Calculations on ordered PbZnS1.5Te0.5 (P3m1, #156) with DFT-r2SCAN (remark: without LO-TO splitting) yield a maximum zone-center phonon frequency (no LO-TO splitting) of 298 1/cm.
With DFT-HSE06, we obtain for ZnCd4S2Se3 (R3m) (-1% biaxial strain in the (0001) plane) (remark: without LO-TO splitting) a maximum zone-center phonon frequency (no LO-TO splitting) of 299 1/cm.
Calculations on Mg4ZnCd3Al4 (P-43m) with DFT-r2SCAN (remark: without LO-TO splitting) yield a maximum zone-center phonon frequency (no LO-TO splitting) of 255 1/cm.
With DFT-r2SCAN, we obtain for ScTiP2 (R-3m) (at 5 GPa) (remark: without LO-TO splitting) a maximum zone-center phonon frequency (no LO-TO splitting) of 388 1/cm.
Calculations on Cs2Al2As2S (C2/m, #12) (at 4 GPa) with B3LYP (remark: without LO-TO splitting) yield a maximum zone-center phonon frequency (no LO-TO splitting) of 430 1/cm.
Calculations on ordered W0.5Mo0.5SiC2 (P3m1, #156) (-1% uniaxial strain along [0001]) with DFT-PBEsol (remark: without LO-TO splitting) yield a maximum zone-center phonon frequency (no LO-TO splitting) of 828 1/cm.
Calculations on L12 TiPt3 (Pm-3m) (-2% uniaxial strain along [111]) with EAM (force field) (remark: without LO-TO splitting) yield a maximum zone-center phonon frequency (no LO-TO splitting) of 256 1/cm.
Calculations on PS (C2/c, #15) (at 3 GPa) with r²SCAN+D3(BJ) (remark: without LO-TO splitting) yield a maximum zone-center phonon frequency (no LO-TO splitting) of 479 1/cm.